{"formula": "Bi2MgSe4", "sg": "P4_122", "xc": "r²SCAN", "density [g/cm3]": 6.56, "energy relative to competing phases [meV atom⁻¹]": 67, "E_coh per atom [eV/atom]": 3.00}
{"formula": "MgInSbTe", "sg": "Pca21", "xc": "r2SCAN+rVV10", "density [g/cm3]": 4.72, "energy relative to competing phases [meV atom⁻¹]": 55, "E_coh per atom [eV/atom]": 3.00}
{"formula": "α-CaAlF5", "sg": "C2/c", "xc": "r²SCAN", "density [g/cm3]": 2.95, "energy relative to competing phases [meV atom⁻¹]": 5, "E_coh per atom [eV/atom]": 5.46}
{"formula": "BiNi2O4", "sg": "Fd-3m", "xc": "r²SCAN", "density [g/cm3]": 7.76, "energy relative to competing phases [meV atom⁻¹]": 87, "E_coh per atom [eV/atom]": 4.38, "DOS at the Fermi level [per eV per atom]": 0.31}
{"formula": "wurtzite aluminum antimonide", "sg": "P6_3mc", "lab value": "AlSb (cubic, F-43m): density 4.26 g/cm³ (298 K); AlSb (zincblende, F-43m): cohesive energy 694 kJ/mol (298 K, atomization enthalpy from thermochemical data)", "xc": "r2SCAN+rVV10", "density [g/cm3]": 4.23, "energy relative to competing phases [meV atom⁻¹]": 8, "E_coh per atom [eV/atom]": 3.49}
{"formula": "FeCo2Pd3", "sg": "P4/mmm", "xc": "r²SCAN", "density [g/cm3]": 10.35, "energy relative to competing phases [meV atom⁻¹]": 46, "E_coh per atom [eV/atom]": 4.47, "DOS at the Fermi level [per eV per atom]": 0.88}
{"formula": "SbAsTe3", "sg": "C2/m", "xc": "r2SCAN+rVV10", "density [g/cm3]": 6.19, "energy relative to competing phases [meV atom⁻¹]": -2, "E_coh per atom [eV/atom]": 2.74}
{"formula": "HoPaO4", "sg": "P4/mmm", "xc": "r²SCAN", "density [g/cm3]": 10.01}
{"formula": "In2Zr8N9", "sg": "P-6m2", "xc": "r²SCAN", "density [g/cm3]": 6.89, "energy relative to competing phases [meV atom⁻¹]": 126, "E_coh per atom [eV/atom]": 6.49, "DOS at the Fermi level [per eV per atom]": 0.17}
{"formula": "Zn(N3)2", "sg": "C2", "xc": "r2SCAN+rVV10", "density [g/cm3]": 2.62, "energy relative to competing phases [meV atom⁻¹]": 405, "E_coh per atom [eV/atom]": 4.00}
{"formula": "Al5GeP4", "sg": "R3m", "xc": "r²SCAN", "density [g/cm3]": 2.60, "energy relative to competing phases [meV atom⁻¹]": 56, "E_coh per atom [eV/atom]": 4.08, "DOS at the Fermi level [per eV per atom]": 0.13}
{"formula": "Cu2AlO4", "sg": "Fd-3m", "xc": "r²SCAN", "density [g/cm3]": 5.35, "energy relative to competing phases [meV atom⁻¹]": 110, "E_coh per atom [eV/atom]": 4.77, "DOS at the Fermi level [per eV per atom]": 0.54}
{"formula": "Ba3Nb2O7", "sg": "I4/mmm", "xc": "r²SCAN", "density [g/cm3]": 6.50, "E_coh per atom [eV/atom]": 6.31, "DOS at the Fermi level [per eV per atom]": 0.23}
{"formula": "RbGa3O5", "sg": "R-3c", "xc": "r²SCAN", "density [g/cm3]": 6.00, "energy relative to competing phases [meV atom⁻¹]": 59, "E_coh per atom [eV/atom]": 4.61}
{"formula": "BaZnGaO", "sg": "P4/nmm", "xc": "r²SCAN", "density [g/cm3]": 6.14, "energy relative to competing phases [meV atom⁻¹]": 60, "E_coh per atom [eV/atom]": 3.70, "DOS at the Fermi level [per eV per atom]": 0.16}
{"formula": "Ni9SiTe2", "sg": "P-4m2", "xc": "r²SCAN", "density [g/cm3]": 7.89, "energy relative to competing phases [meV atom⁻¹]": 62, "E_coh per atom [eV/atom]": 4.41, "DOS at the Fermi level [per eV per atom]": 0.73}
{"formula": "Ce8Pt2ZrO20", "sg": "Cmmm", "xc": "r²SCAN", "density [g/cm3]": 7.81, "E_coh per atom [eV/atom]": 6.67, "DOS at the Fermi level [per eV per atom]": 0.353}
{"formula": "WCoIr2", "sg": "Cmcm", "xc": "r²SCAN", "density [g/cm3]": 19.03, "energy relative to competing phases [meV atom⁻¹]": 25, "E_coh per atom [eV/atom]": 6.99, "DOS at the Fermi level [per eV per atom]": 0.49}
{"formula": "La24AcAs23", "sg": "I4/mmm", "xc": "r2SCAN+rVV10", "density [g/cm3]": 6.93, "energy relative to competing phases [meV atom⁻¹]": 304, "E_coh per atom [eV/atom]": 5.12, "DOS at the Fermi level [per eV per atom]": 0.30}
{"formula": "MnAlAs2", "sg": "P3m1", "xc": "r²SCAN", "density [g/cm3]": 4.61, "E_coh per atom [eV/atom]": 3.47, "DOS at the Fermi level [per eV per atom]": 0.247}
{"formula": "Sc3Ti4WN8", "sg": "R-3m", "xc": "r²SCAN", "density [g/cm3]": 6.39, "E_coh per atom [eV/atom]": 6.62, "DOS at the Fermi level [per eV per atom]": 0.385}
{"formula": "ZrOsP", "sg": "P-62m", "xc": "r²SCAN", "density [g/cm3]": 11.27, "energy relative to competing phases [meV atom⁻¹]": 26, "E_coh per atom [eV/atom]": 6.74, "DOS at the Fermi level [per eV per atom]": 0.67}
{"formula": "Al6O", "sg": "P3m1", "xc": "r2SCAN+rVV10", "density [g/cm3]": 2.96, "energy relative to competing phases [meV atom⁻¹]": 73, "E_coh per atom [eV/atom]": 4.35}
{"formula": "Zr4Ta9C11", "sg": "P-3m1", "xc": "r²SCAN", "density [g/cm3]": 11.87, "energy relative to competing phases [meV atom⁻¹]": 12, "E_coh per atom [eV/atom]": 8.24, "DOS at the Fermi level [per eV per atom]": 0.28}
{"formula": "YSc4O6", "sg": "Cmcm", "xc": "r²SCAN", "density [g/cm3]": 4.79, "energy relative to competing phases [meV atom⁻¹]": 67, "E_coh per atom [eV/atom]": 6.83, "DOS at the Fermi level [per eV per atom]": 0.30}
{"formula": "BaLa3Ga4", "sg": "Pmmn", "xc": "r²SCAN", "density [g/cm3]": 5.76, "energy relative to competing phases [meV atom⁻¹]": 34, "E_coh per atom [eV/atom]": 3.77, "DOS at the Fermi level [per eV per atom]": 0.79}
{"formula": "Ca3(BO3)P", "sg": "P6_3/mmc", "xc": "r²SCAN", "density [g/cm3]": 2.66, "energy relative to competing phases [meV atom⁻¹]": -13, "E_coh per atom [eV/atom]": 5.65}
{"formula": "B33 nitinol", "lab value": "TiNi (austenite, Pm-3m): density 6.45 g/cm³ (typical value for wire)", "xc": "r²SCAN", "density [g/cm3]": 6.54, "energy relative to competing phases [meV atom⁻¹]": -32, "E_coh per atom [eV/atom]": 5.07, "DOS at the Fermi level [per eV per atom]": 0.38}
{"formula": "Ag3SnGe4P6", "sg": "I-42m", "xc": "r²SCAN", "density [g/cm3]": 5.27, "energy relative to competing phases [meV atom⁻¹]": 32, "E_coh per atom [eV/atom]": 3.44}
{"formula": "LuNiSi2", "sg": "Cmcm", "xc": "r²SCAN", "density [g/cm3]": 7.81, "energy relative to competing phases [meV atom⁻¹]": -36, "E_coh per atom [eV/atom]": 5.39, "DOS at the Fermi level [per eV per atom]": 0.31}
{"formula": "RbK3PO3N", "sg": "P2_13", "xc": "r²SCAN", "density [g/cm3]": 2.69, "energy relative to competing phases [meV atom⁻¹]": 60, "E_coh per atom [eV/atom]": 3.85}
{"formula": "CePrF6", "sg": "P321", "xc": "r²SCAN", "density [g/cm3]": 6.19, "energy relative to competing phases [meV atom⁻¹]": 1}